[r2SCAN] orthorhombic Ta2Ni3Rh3 [Pmmm]: atomic volume = 13.3 A^3/atom
[r2SCAN] hexagonal Zr2V3Fe [P6_3/mmc]: atomic volume = 16.3 A^3/atom
[r2SCAN+U] cubic Rb4LiMn3F12 [Im-3m]: atomic volume = 14.5 A^3/atom
[r2SCAN] triclinic Ti13Co2 [P-1]: atomic volume = 16.2 A^3/atom
[r2SCAN] cubic NbMnRhGa [F-43m]: atomic volume = 14.8 A^3/atom
[r2SCAN] tetragonal Ta2RuPt [P4/mmm]: atomic volume = 15.9 A^3/atom
[r2SCAN+rVV10] monoclinic NdY2In3Se6 [C2/m]: atomic volume = 28.6 A^3/atom
[r2SCAN] Sr2Pd4Ge3Bi [P-4m2]: atomic volume = 21.2 A^3/atom
[r2SCAN] PaCo2Ni [P4/mmm]: atomic volume = 13.6 A^3/atom
[r2SCAN] hexagonal Ni3Ga [P6_3/mmc]: atomic volume = 11.1 A^3/atom
[r2SCAN+rVV10] Cs4PrAc3S8 [R-3m]: atomic volume = 33.8 A^3/atom
[r2SCAN] monoclinic CsLiSeO3·2H2O [Cm]: atomic volume = 13.3 A^3/atom
[r2SCAN] Pb4Hf2Sb2O13 [Imm2]: atomic volume = 14.4 A^3/atom
[r2SCAN+U] triclinic Mg2Cr3O8 [P-1]: atomic volume = 10.3 A^3/atom
[r2SCAN] monoclinic Sc4SiTe2Se [P2/m]: atomic volume = 23.0 A^3/atom
[r2SCAN+rVV10] cubic Fr2KSbI6 [Fm-3m]: atomic volume = 49.0 A^3/atom
[r2SCAN] monoclinic La4IrIn [C2/c]: atomic volume = 31.6 A^3/atom
[r2SCAN+rVV10] triclinic C28H28N2NiO2S4 [P-1]: atomic volume = 10.2 A^3/atom
[r2SCAN+rVV10] monoclinic Ba2SrAl2P4 [C2/m]: atomic volume = 26.0 A^3/atom
[r2SCAN] Ta2CuGa3 [P63/mmc]: atomic volume = 14.6 A^3/atom
[r2SCAN+rVV10] Y4BiTe3 [I4/mmm]: atomic volume = 29.5 A^3/atom
[r2SCAN+rVV10] CaYbInS4 [Pnma]: atomic volume = 25.4 A^3/atom
[r2SCAN+U] Rb2LiCeI6 [Fm-3m]: atomic volume = 44.7 A^3/atom
[r2SCAN+rVV10] monoclinic Tl3Cu3Ta2S8 [C2]: atomic volume = 23.8 A^3/atom